We ran r²SCAN+rVV10 on Ba₂P (barium phosphide) (R3̄m) and found that its volume is 50.0 Å³ per atom. We ran r²SCAN on Zr6ReTe2 (P-62m) and found that its net moment is 0.00 μB per atom. When SnPH2I (Immm) is calculated with optB86b-vdW, the energy of formation is -0.12 eV per atom. When K₂Ge₃O₇ (C2/c) is calculated with r²SCAN, the electronic permittivity by r2SCAN is 2.69. When BaCu₄As₂ (barium copper arsenide) (R3̄m) is calculated with r²SCAN+rVV10, for the best-conducting or the mean polarisation (remark: above a zero of ε1 at 0.81 eV that is too damped to count), the energy of the lowest plasmon for the best-conducting or the mean polarisation is 12.86 eV. We ran r²SCAN+D4 on AgBiSeCl2 (Cmcm) and found that its density is 6.14 g/cm³ and its energy above competing phases is -3 meV/atom. We ran r²SCAN on Ba₂NiZrO₆ (barium nickel zirconium oxide) (Fm3̄m) and found that its energy of formation is -2.67 eV per atom. When Ba₄Pt₃Si (barium platinum silicide) (Amm2) is calculated with r²SCAN, the volume is 31.2 Å³ per atom. When MgPd₂Si (magnesium palladium silicide) (Fm3̄m) is calculated with r²SCAN, for the best-conducting or the mean polarisation, the energy of the lowest plasmon for the best-conducting or the mean polarisation is 17.32 eV. We ran r²SCAN on Ni₂H₃ (nickel hydride) (P3̄m1) and found that its density is 6.94 g/cm³, its energy above competing phases is 44 meV/atom, its cohesive energy is 3.23 eV/atom and its states at Fermi level is 0.23 per eV per atom. We ran a learned potential, which relaxed it where DFT didn't on intermetallic MgRhBi (P6̄2m) and found that its volume, as a learned potential alone relaxes it is 19.32 Å³ per atom, its formation energy, as a learned potential alone relaxes it is -0.281 eV per atom and its energy above rivals, as a learned potential alone relaxes it is 83 meV per atom. Measurements on KSbS2 (C2/c) find a density of 3.19 g/cm³ (direct density measurement). We ran PBE on KSbS₂ (C2/c) and found that its density is 2.99 g/cm³, its energy above competing phases is -38 meV/atom and its cohesive energy is 3.18 eV/atom. When intermetallic SrPd₃Be₂ (P6/mmm) is calculated with r²SCAN, the resistivity at 300 K is 9.7 μΩ cm. We ran scattering in proportion to the density of states in r²SCAN with spin-orbit coupling on RbAuTe (rubidium gold telluride) (Pmma) (temperature: 600, doping: 20) and found that its Seebeck coefficient with 10²⁰ electrons per cm³ at 600 K, with scattering in proportion to the density of states is -88 μV/K and its Seebeck coefficient with 10²⁰ holes per cm³ at 600 K, with scattering in proportion to the density of states is 191 μV/K. When half-Heusler lithium zinc arsenide is calculated with HSE06, the volume is 17.4 Å³ per atom. When Lu₂HgO₂Cl₄ (P3̄m1) is calculated with r²SCAN, the net moment is 0.00 μB per atom.